{"compound": "In4AlPAs4", "space_group": "Imm2", "method": "DFT (PBEsol)", "bulk modulus [GPa]": 61}
{"compound": "Hg2Zn2Se3Te", "space_group": "R3m", "method": "r²SCAN+rVV10", "remark": "doubtful: the gap is so narrow that the bands may be crossed or inverted", "calculated minimum direct band gap [eV]": 0.103}
{"compound": "Be2Ge2BiSb3", "space_group": "C2", "method": "HSE06 hybrid DFT", "remark": "doubtful: it includes the strain energy of another functional's geometry", "ΔEf [eV/atom]": 0.04}
{"compound": "Sc2In2AlN5", "space_group": "R-3m", "method": "HLE17", "CBM effective mass [m_e]": 0.57}